Simulation summary

r²SCAN run on NbHf₄C₃N₂ [Imm2] finished: average DOS within approximately ±0.2 eV of the Fermi level = 0.247 states/eV per atom